When Zn2HgCdS4 (R3m) is calculated with MACE-MPA-0 (machine-learned potential) (remark: without LO-TO splitting), the maximum zone-center phonon frequency (no LO-TO splitting) is 310 cm^-1.

When Pd3Mo (R-3m) (+4.5% shear, axes [1-100] and [11-20]) is calculated with PBEsol (remark: without LO-TO splitting), the maximum zone-center phonon frequency (no LO-TO splitting) is 240 cm^-1.